1. Li3PaS4 (space group P2/c): r2SCAN meta-GGA mean net atomic charge of Li from Bader analysis 0.91 e, mean net atomic charge of Pa from Bader analysis 2.34 e, mean net atomic charge of S from Bader analysis -1.27 e